Calculated properties

Crystal; Symmetry; Case; experimental value; Method; Surface energy per unit area [J m⁻²]
dhcp Al; P63/mmc; (10-10) surface, 9.9 Å film; Al (Fm-3m): mean surface energy = 0.98 J/m² (solid-vapor surface); PBE+D3(BJ); 1.26